First-principles data

Formula, System, Method, Remark, Energy relative to AcBbA BaAcB stacking [meV per unit cell], Interlayer spacing between the facing atomic planes [Å]
bilayer of α-In2Se3-type Al2Se3 (fourfold side down) on α-In2Se3-type Al2Se3 (fourfold side up) midway between AcBbA BaAcB and AcBbA CbBaC stacking, "registry given bottom first, anions in caps", rev-vdW-DF2, not checked against measurements; sensitive to the choice of valence shells, 12.10, 3.396
a bilayer of α-In2Se3-type Al2Te3 (fourfold side down) on α-In2Se3-type Al2Te3 (fourfold side up) in AcBbA AcCbA stacking, "sites lettered from the bottom, anions in capitals", r2SCAN+rVV10, not checked against measurements, 78.90, 4.381